HSE06 on r2SCAN geometries gives an O atom (neighbours Ga at 1.80 Å (which has 4 O), Ga at 1.83 Å (4 O), In at 2.22 Å (4 O); 3.0 Å from the defect) at an O vacancy (charge 0; the missing O was bonded to 1 In and 3 Ga; nearest metals In at 1.8 Å, Ga at 1.9 Å, Ga at 2.3 Å, Ga at 2.3 Å and Ga at 3.2 Å) in amorphous ternary oxide containing indium and gallium in a mole ratio of 1 to 2 (remark: such values missed their lab check; a learned potential made the glass) an electric quadrupole coupling constant C_Q of the O-17 nucleus of 5.09 MHz and an EFG asymmetry parameter η of 0.44.
PBEsol + Boltzmann transport with a constant mean free path predicts that rock-salt hafnium monocarbide (r2SCAN structure) (remark: the same calculation in r2SCAN missed its lab check; the mean Hall coefficient's sign depends on the scattering that is assumed) has a weak-field ordinary Hall coefficient at 295 K of -5.35 ×10⁻¹⁰ m³/C.
rev-vdW-DF2 gives the decomposition of chemisorbed or physisorbed AlH(CH3)F to surface-bound Al(CH3)F and H on Al/Rh-terminated RhAl(110) (remark: this method missed its lab check) an E_a from the adsorbed reactant of 0.04 eV and an apparent activation energy relative to the gas-phase reactant of -2.68 eV.
PBEsol ΔSCF on r2SCAN+rVV10 geometries predicts that a C atom (in C9H23HfN3; bonded to H, N and C) of the adsorbed product of the step O-Hf(NEtMe)3* + H → O-Hf(NEtMe)2(NMeCHMe)* + H2 (earlier: Hf(NEtMe)4 binds at O-H and loses NEtMe as HNEtMe) on α-cristobalite SiO2 (101) with silanol number α_OH = 4.9 nm⁻² (single silanols) (coverage 0.61 per nm²) (remark: not checked against measurements; the product may have lower forms; about the mean of a spin-split line) has a C 1s core-level shift with respect to C bound to 2 H, N and C in gaseous TEMAH of -0.96 eV.
rev-vdW-DF2 on r2SCAN+rVV10 geometries gives single Mg atom on suspended single-layer 1T-PtSe2 with one V_Se in the top face (remark: not checked against measurements; assumes that the spin changes freely; leaving the opening costs more) an energy barrier for penetration through the sheet from above, measured from the landing site of 1.32 eV and a bottom-to-top penetration barrier (E_b) from the as-landed adsorbed state of 0.96 eV.
RPBE-D3//r2SCAN+rVV10 predicts that Si(nPr)(OMe)3 adsorbed on bare α-MoO3(010) (coverage 0.77 per nm², intact) (remark: not checked against measurements; at best metastable, as a reacted form is lower in r2SCAN+rVV10) has an E_slab+ads − E_slab − E_ads,free of -0.50 eV.
DFT-r2SCAN predicts that cleavage along the (110) plane of TiN (titanium mononitride) in Fm-3m, cubic (cut between atomic planes 1.50 Å apart, with Ti and N outermost on both sides) (remark: r2SCAN probably overstates the clean faces' magnetism) has a rigid-body separation energy E_sep at a crack opening of 1.05 Å of 3.983 J m⁻², a rigid-body separation energy E_sep at a crack opening of 1.4 Å of 4.985 J m⁻², a rigid-body separation energy E_sep at a crack opening of 1.9 Å of 5.777 J m⁻², a rigid-body separation energy E_sep at a crack opening of 2.6 Å of 6.262 J m⁻², a rigid-body separation energy E_sep at a crack opening of 3.6 Å of 6.516 J m⁻² and an ideal work of separation (rigid, fully separated) of 6.623 J m⁻².
rev-vdW-DF2//r2SCAN+rVV10 gives the reaction 1/2 O2(g) → O(surface) on Cu(110) + 16.7 O/nm² (adsorbed on the bare surface) (0.72 nm² cell) (remark: r2SCAN+rVV10 missed its lab check; a rebuilt layer, which a real surface needn't reach; r2SCAN+rVV10's magnetism here may be an artefact) an average reaction energy from zero to this coverage of -1.49 eV and an average ΔE of reaction over the coverage range from 11.2 per nm² to the present coverage of -1.10 eV.